otherwise H-covered Si(001)-2×1 with rebonded SB steps, reaction Si2H5* + H* → SiH2* + SiH4(g) (elimination from an adsorbed fragment; the group's SiH3 leaves with the other site's H) at two neighbouring rebonded atoms at a step's foot (Si-Si2H5 and Si-H), 4.73 nm² cell by rev-vdW-DF2//r²SCAN+rVV10 (remark: not checked against measurements) => E_act 2.49 eV, ΔE‡_rev (adsorbed products) 1.56 eV
bare TiN(100), reaction SiMe3Cl → SiC3H9* + Cl* (SiMe3Cl = chlorotrimethylsilane), 1.16 nm² cell by optB88-vdW//r²SCAN+rVV10 (remark: r2SCAN+rVV10 missed its lab check on barriers; its electronic state is in doubt) => transition-state energy relative to the adsorbed state 1.05 eV, ΔE‡ relative to the separated reactants 0.34 eV
(110)-oriented rutile TiO2 whose chlorinated surface holds 2.6 terminal and 2.6 bridging Cl ligands per square nanometre, etch step *TiCl2 + HCl(g) → *TiCl2-Cl + H (on 1 O) (HCl splitting its H-Cl bond), initial-state bond distances from one Ti at the site: 1.83, 1.84, 1.96 and 2.01 Å to O, 2.47 and 2.50 Å to Cl, surface cell of 1.15 nm² by RPBE//r²SCAN+rVV10 (remark: not checked against measurements; a higher saddle may lie on the way; includes the strain of a crowded layer; sensitive to the slab's thickness; the saddle covers only a later part of the step) => intrinsic barrier from the adsorbed state 1.23 eV, saddle-point energy relative to the separated reactants 1.40 eV, overall activation barrier (maximum energy increase from any state to a subsequent one) 1.40 eV
MgO (100) surface, no adsorbates, ligand transfer O* + CCl4 → O-CCl3* + Cl*, which hands Cl to a top Mg atom (originally bonded to 5 O), surface unit cell of 1.41 nm² by r²SCAN+rVV10 (remark: not checked against measurements; a lower path may exist; a structure isn't fully relaxed; its electronic state is in doubt; the ligand ends on another atom; the saddle may be that of another motion) => intrinsic barrier from the adsorbed state 1.68 eV, saddle-point energy relative to the separated reactants 1.16 eV, activation barrier in the reverse direction 2.66 eV, overall activation barrier (maximum energy increase from any state to a subsequent one) 1.68 eV